{"formula": "ordered Mg₀.₅Cd₀.₅S₀.₂₅Se₀.₇₅", "sg": "Cm", "xc": "GGA-PBEsol", "hole mass (harmonic mean over directions) [m_e]": 0.353}